Q: What does LAK ΔSCF on r2SCAN geometries give for an O atom (neighbours Ga at 1.88 Å (which has 4 O), Ga at 1.90 Å (5 O), Ga at 1.91 Å (5 O)) in indium gallium oxide (amorphous, 1 In per 5 Ga) (pristine, quenched model 8) (remark: not checked against measurements; a learned potential made the glass)?
A: The core-electron binding energy shift ΔCEBE of O 1s from the O mean in the defect-free film is 0.58 eV.

Q: What does PBEsol on HSE06 geometries give for the Al_Ge-N_Ge associate in diamond-cubic germanium (at the measured lattice, charge -1, spin 1/2, about Cs symmetry, nucleus: N with 1 Al at 1.90 Å and 2 Ge at 1.94 to 1.95 Å, part of the defect, 2.87 Å from the atom with the most spin) (remark: this charge is never the stable one)?
A: The ¹⁴N isotropic hyperfine coupling constant is 44.9 MHz, the nitrogen-14 anisotropic hyperfine parameter (A∥ − a)/2 is 3.82 MHz and the net spin within the atom's Voronoi cell is 0.107 electrons.

Task: estimate the rev-vdW-DF2//r2SCAN+rVV10 result for the reaction O-H* + Cr(acac)3 → O-Cr(acac)2* + Hacac (first ligand exchange) on α-cristobalite SiO2(101) with single silanols (one OH per surface Si) at 4.9 per nm² (in-plane supercell area 1.63 nm²) (remark: not checked against measurements; a structure isn't fully relaxed).
Answer: adsorption energy before reaction, E(adsorbed) − E(separated) -1.29 eV, overall reaction energy, from separated reactants to separated products 0.14 eV, reaction energy for the lowest-energy site found, between separated reactants and separated products -0.37 eV and pre-desorption reaction energy, from separated reactants to adsorbed products -1.07 eV

Task: estimate the r2SCAN+rVV10//rev-vdW-DF2 result for the reaction Ir(C2H4)2Cp(g) + 11/4 O3(g) → Ir(s) + 3/4 CpH(g) + 2 C2H4(g) + 5/4 CO2(g) + 11/4 O2(g) + 1/4 H2O(g) (remark: this method missed its lab check, putting depositions too far uphill).
Answer: reaction energy (electronic) -10.52 eV, Gibbs free energy of reaction at 200 °C and 1 bar partial pressure of each gas -12.95 eV, Gibbs free energy of reaction at 300 °C and 1 bar partial pressure of each gas -13.44 eV and Gibbs free energy of reaction at 400 °C and 1 bar partial pressure of each gas -13.92 eV

Task: estimate the HISS result for the Al_Ga-V_Ga associate in wurtzite gallium nitride (P6_3mc) (spin-polarized, total moment 2 μB at charge state -1 and 1 μB at charge state -2) (remark: such barriers missed their lab check, and real ones can be far lower).
Answer: Marcus electron-capture barrier, q = -1 0.44 eV and activation barrier for capture of a hole at charge -2, Marcus model 0.81 eV

Task: estimate the r2SCAN+rVV10 with HSE06 band edges result for the Mo_Al defect in Al2SbAs (P-4m2) (ordered alloy).
Answer: zero-phonon line (ZPL) for hole capture at q = 0 0.70 eV, E_rel (h⁺ capture at q = 0) 0.23 eV, mean phonon energy of the q → q + 1 hole-capture transition with q = 0 24 meV, Huang–Rhys factor S (lower bound, hole capture, q = 0) 9.5, classical activation barrier to radiationless hole capture at a centre of charge 0 0.24 eV and free-to-bound emission linewidth at 300 K (hole capture in charge state 0) 0.26 eV

Task: estimate the r2SCAN with HSE06 band edges result for the Na_Ta defect in ferroelectric lithium tantalate (R3c) (remark: a further charge may be stable).
Answer: most positive stable charge 0.00 e and lowest stable charge state -4 e

Task: estimate the HSE06 on r2SCAN geometries result for S_i at the core of the undissociated 60° dislocation in Si (silicon) (Fd-3m) (Burgers vector 1/2⟨110⟩, line along ⟨110⟩, glide plane (111), core structure: glide set, with a 5/7 ring and its core atoms paired along the line, one defect per 15.4 Å of line) (remark: not checked against measurements).
Answer: equilibrium charge state q at the dislocation core for EF = E_VBM + Eg/2 0.00 e and most stable charge state in the bulk with the Fermi level at mid-gap 0.00 e

Task: estimate the TASK result for the arsenic vacancy (V_As) close to the interface of indium-terminated InAs(001) with HfO2 (interface 1 (HfO2 on the upper cation-terminated (001) face of InAs), 8.1 Å into InAs, bonded to 4 In) (remark: one site in one model; the same calculation in HSE06 missed its lab check).
Answer: effective correlation energy U for defect charge q = +2 -0.66 eV, effective correlation energy U for defect charge q = +1 1.22 eV, effective correlation energy U for defect charge q = 0 -0.25 eV and effective correlation energy U for defect charge q = -1 0.92 eV

Task: estimate the LAK with a full core hole on r2SCAN geometries result for an O atom (neighbours Zn at 1.90 Å (which has 4 O), Zn at 1.94 Å (4 O), Zn at 1.95 Å (4 O), Zn at 1.99 Å (4 O)) in gallium zinc oxide (amorphous, 1 Ga per 5 Zn) (defect-free, melt-quenched sample 7, broadened by 1 eV, energy scale aligned to the experimental peak of ZnO) (remark: such values missed their lab check; a learned potential made the glass).
Answer: O K-edge absorption onset at a cross section of 0.25 Mb 532.05 eV, spectral centroid Ec of the oxygen K-edge absorption in the range 528 to 548 eV 539.06 eV, X-ray absorption peak energy Ep (O K edge, 1st of 3 peaks) 534.3 eV, O K-edge NEXAFS peak energy (2nd peak out of 3) 537.8 eV and photon energy at the 3rd of 3 O K-edge absorption maxima 547.4 eV

Task: estimate the r2SCAN+rVV10 result for a C atom (bonded to 3 H and N; C-N 1.45 Å; one of 6 alike) of intact adsorbed Hf(NMe2)4 on dimerized (100) surface of Si0.5Ge0.5 with (2×1) periodicity and one chlorine atom adsorbed on each dimer atom (surface concentration Γ = 0.82 nm⁻²) (remark: one random arrangement of the alloy; at best metastable, as a reacted form is lower).
Answer: shortest C–H bond length 1.09 Å, max. C-H bond distance 1.10 Å and height along the surface normal, measured from the adsorbate-free slab's topmost heavy atom 3.7 Å

Task: estimate the rev-vdW-DF2 result for adsorbed CCCHC(CF)O → adsorbed CCCHC(C)O + adsorbed F on θ-CuAl2(101) with Al/Cu termination (remark: the surface itself rearranges).
Answer: C-F bond length in the transition state (breaking bond) 1.71 Å, ν_imag of the transition state (magnitude, slab frozen) 282 1/cm, Bader charge on the adsorbate in the transition state (net) -4.63 e and ZPE(TS) − ZPE(reactant state) -0.06 eV

Task: estimate the r2SCAN on HSE06 geometries result for S on C's site next to Si on C's site in C (Fd-3m) (charge -1, spin 1/2, about Cs symmetry, nucleus: Si with 3 C at 1.72 to 1.73 Å and 1 S at 1.93 Å, part of the defect, 2.73 Å from the atom with the most spin).
Answer: net spin within the atom's Voronoi cell 0.011 electrons

Q: What does DFT (r2SCAN) give for the C_O-Zr_Al associate in alpha-alumina (R-3c) (charge state -1)?
A: The average Bader charge of 2 Al atoms 2.2 Å from the defect center is 2.46 e, the average Bader charge of 3 O atoms 2.3 Å from the defect center is -1.60 e, the Bader charge of one O atom 2.4 Å from the defect center is -1.59 e, the Bader charge of one Al atom 2.6 Å from the defect center is 2.46 e, the Bader charge of one O atom 2.8 Å from the defect center is -1.68 e and the q_Bader(O) for one atom 3.1 Å from the defect center (lower of 2 distinct values at this distance) is -1.68 e.

Task: estimate the hybrid DFT (HSE06) result for the B_C-Sc_Si associate in 4H-silicon carbide (P6_3mc) (minimum-energy configuration at every charge state) (remark: the pair may not be bound; its two charges lie on unlike sites or axes; not checked against measurements).
Answer: CTL (-1/-2) referenced to the valence band edge, cell volume changed hydrostatically by -1.5% 2.441 eV, CTL (-1/-2) referenced to the valence band edge, cell volume changed hydrostatically by +1.5% 2.391 eV, Fermi level above EV at which the stable charge state changes between -1 and -2, with -2% biaxial strain in the (001) plane 2.616 eV, Fermi level above EV at which the stable charge state changes between -1 and -2, with +2% biaxial strain in the (001) plane 2.088 eV, (-1/-2) charge transition level above the VBM at -1% strain under uniaxial stress along [100], most favorable defect orientation 2.427 eV and (-1/-2) charge transition level above the VBM at +1% strain under uniaxial stress along [100], most favorable defect orientation 2.379 eV

Q: What does rev-vdW-DF2 give for the reaction SiCl3CH3* → CH3* + SiCl3* on Si-terminated Mo5Si3(110) (remark: this method missed its lab check; a lower path, on which other bonds change too, may exist; only an estimate, as no saddle converged)?
A: The activation energy from the adsorbed reactant is 1.28 eV and the apparent activation energy relative to the gas-phase reactant is 0.86 eV.

Task: estimate the optB88-vdW on rev-vdW-DF2 geometries result for an ordered monolayer of the carboxylic acid C9H18O2 (R-COOH → RCOO* + ½ H2, R = octyl) on pristine (110) facet of Nb (remark: this kind of calculation missed its lab check; at one density or more, a carboxylate has bent over, and binds through its carbon too).
Answer: grafting density giving the lowest per-molecule energy (of 3.72, 4.34 and 5.21) 3.72 molecules/nm²

Q: What does RPBE//r2SCAN+rVV10 give for the reaction Al* + F* + HI(g) → AlI* + HF(g) at a top Al atom (originally bonded to 5 F) on α-AlF3(11-20) (1.39 nm² cell) (remark: not checked against measurements)?
A: The reaction energy of the ligand's uptake is 0.57 eV.

Q: What does HSE06 on r2SCAN geometries give for an O atom (bonded to 3 In; 2.01 Å from the defect) at interstitial H (charge -1; as a hydroxyl; nearest metals Zn at 2.5 Å, Zn at 2.7 Å, In at 2.7 Å, In at 3.0 Å and In at 3.0 Å) in indium zinc oxide (amorphous, 2 In per 1 Zn) (remark: such values missed their lab check; a learned potential made the glass; the structure isn't a minimum in HSE06; it may ionize in a larger cell; metals trap two of the electrons, and in HSE06 such forms are almost never as stable as charge +1; includes a lasting rearrangement of the glass)?
A: The ¹⁷O quadrupole coupling constant (C_Q) is 3.91 MHz.

Q: What does HSE06-D3(BJ)//r2SCAN+rVV10 give for the ligand transfer O* + BF3 → O-BF2* + F*, which hands F to a top Y atom (originally bonded to 5 O) on bare bixbyite Y2O3(111) (1.94 nm² cell) (remark: not checked against measurements; the ligand ends on another atom)?
A: The Ea from the adsorbed state is 0.54 eV, the energy of the TS referenced to the separated reactants is -2.38 eV and the Eb,rev is 0.45 eV.

Task: estimate the rev-vdW-DF2 result for an ordered monolayer of the alkyne C8H6 (R-C≡CH → RCC* + ½ H2, R = phenyl) on clean NiAl(110) (surface density 3.46 molecules per nm², 2 in each cell) (remark: this kind of calculation missed its lab check; such tilts were far too large).
Answer: tail tilt ⟨θ⟩ from the surface normal 24.5 degrees

Q: What does transition-state theory on PBEsol give for a single Ni adatom on Rh(111) with both in-plane lattice constants reduced by 3% (remark: not checked against measurements; functionals disagree on its spin)?
A: The hopping rate per path in the easiest direction at 25 °C is 6.6e+09 s⁻¹, the hopping rate per path in the easiest direction at 100 °C is 2.2e+10 s⁻¹ and the hopping rate per path in the easiest direction at 250 °C is 8.4e+10 s⁻¹.

Task: estimate the PBEsol on r2SCAN geometries result for vacancy-assisted Cd migration in AlSc (Pm-3m) (Sc-site species + V_Sc pair, chemical-potential range cut off by elemental precipitation or spontaneous vacancies, stability against other compounds not imposed) (remark: the same calculation in r2SCAN missed its lab check; the whole cell distorts, so it may depend on the cell's size; an upper bound; diffusion in real samples may be far faster).
Answer: Ea for diffusion, equilibrium cv, Sc-rich 2.76 eV and Ea for diffusion, equilibrium cv, Al-rich 1.83 eV

Q: What does PBEsol ΔSCF on r2SCAN+rVV10 geometries give for a Zn atom (in C2H5Zn; bonded to C, and to 3 O of the surface) of the adsorbed product of the step O-H* + ZnEt2 → O-ZnEt* + C2H6 on (-111) face of monoclinic-phase HfO2 hydroxylated to 2.3 terminal and 2.3 bridging OH nm⁻² with 2.3 coadsorbed H2O nm⁻² (surface concentration Γ = 0.76 nm⁻²) (remark: its lab check passed, but had no case like this; its calibration, in a metal, may not carry over; the product may have lower forms)?
A: The Zn 2p3/2 BE (vs. E_vac of the adsorbate-free surface, one-point calibration to experiment) is 1026.13 eV.

Task: estimate the DFT (r2SCAN) result for an O-containing N vacancy near the interface of a SiO2 layer on Si3N4 (at a depth of 0.7 Å in amorphous Si3N4 from interface 1) (remark: one site in one model; a metastable level in HSE06; the glass itself may hold the carrier; the same calculation in HSE06 missed its lab check).
Answer: (+1/0) charge transition level above the a-Si3N4 VBM 2.64 eV and (0/-1) charge transition level above the a-Si3N4 VBM 2.56 eV

Q: What does r2SCAN+rVV10//rev-vdW-DF2 give for Mo(N(CH3)2)4 adsorbed on Si-terminated tetragonal MoSi2(112) (remark: the same calculation in rev-vdW-DF2 missed its lab check on binding energies; some starts fell apart, so it may be short-lived)?
A: The Gibbs adsorption energy within the harmonic approximation at 200 °C and 10 Pa is -1.43 eV, the Gibbs adsorption energy within the harmonic approximation at 300 °C and 10 Pa is -1.04 eV and the Gibbs adsorption energy within the harmonic approximation at 400 °C and 10 Pa is -0.65 eV.

Q: What does rev-vdW-DF2 give for η2-CuAl(001) (Al/Cu-terminated, axes b < c < a) with a C2H5 adlayer (slab cell with a surface area of 1.23 nm²)?
A: The WF at 4.1 per nm² is 4.33 eV, the mean atoms-in-molecules (Bader) net charge per adsorbate at 4.1 per square nanometre is -0.70 e, the WF at 4.9 per nm² is 4.46 eV, the mean atoms-in-molecules (Bader) net charge per adsorbate at 4.9 per square nanometre is -0.69 e, the WF at 5.7 per nm² is 4.49 eV and the mean atoms-in-molecules (Bader) net charge per adsorbate at 5.7 per square nanometre is -0.68 e.

Task: estimate the DFT (r2SCAN) result for F on Te's site next to a vacancy of Cd in zinc-blende CdTe (F-43m) (charge -1, atom: F with 2 Cd at 2.21 to 2.22 Å, part of the defect).
Answer: ground-state q_Bader(F) -0.78 e

Task: estimate the HSE06 on r2SCAN geometries result for an In atom (bonded to 5 O and 1 H; to 5 O without the defect; 1.96 Å from the defect) at an O vacancy holding two H (charge 0; as one H on metal and a hydroxyl; the missing O was bonded to 3 In; nearest metals In at 2.0 Å, In at 2.2 Å, In at 2.3 Å, Zn at 3.0 Å and In at 3.2 Å) in amorphous InGaZnO4 (remark: such values missed their lab check, which had only other elements; a learned potential made the glass; includes a lasting rearrangement of the glass).
Answer: C_Q(¹¹⁵In) 197 MHz

Task: estimate the DFT (r2SCAN) result for vacancy-assisted Cd migration in TaC (tantalum carbide) (Fm-3m) (C-site substitutional–vacancy pair, vacancy also on the C site) (remark: not checked against measurements; activation energies built on it missed their lab check).
Answer: migration energy for three-dimensional diffusion 3.12 eV and highest saddle-point energy for solute jumps, relative to the most stable solute–vacancy pair 2.91 eV

Task: estimate the RPBE//rev-vdW-DF2 result for the reaction Al(CH3)2Cl* → Al(CH3)Cl* + CH3* on Al-terminated Al3Ta(110) precovered with 5.7 I per nm² (1.4 nm² cell) (remark: the surface itself rearranges; the saddle is mainly another motion than the bond's breaking).
Answer: apparent activation energy relative to the gas-phase reactant 0.81 eV

Task: estimate the hybrid DFT (HSE06) result for O at an interstitial site in amorphous In-Ga-Zn oxide (In:Ga:Zn = 1:1:2 at. ratio) (where the defect of charge 0 is a peroxide species, first O coordinated to Ga at 1.93 Å and Zn at 2.04 Å, second to Ga at 1.89 Å and Zn at 1.97 Å, EF at the bottom of the conduction band, with respect to 1/2 O2) (remark: a learned potential made the glass; not checked against measurements, and a related check on crystals missed; one site in one model; includes a lasting rearrangement of the glass).
Answer: formation energy at charge 0 1.04 eV